Computed values

With r2SCAN meta-GGA, we obtain for Al1 N2 Y1 (space group P3m1) a ΔE_f of -1.46 eV/atom. Calculations on Hf1 Pt1 Sc1 Zn1 (space group P4mm) with DFT (PBEsol) yield a ΔE_f of -0.72 eV/atom. Calculations on Cd5 Mg2 S1 Te6 (space group R3m) with DFT (PBEsol) yield a ΔE_f of -0.54 eV/atom. With PET-OMAD-S+D3(BJ) (machine-learned potential), we obtain for Cd3 Hg2 Se5 (space group R3m) a ΔE_f of -0.34 eV/atom.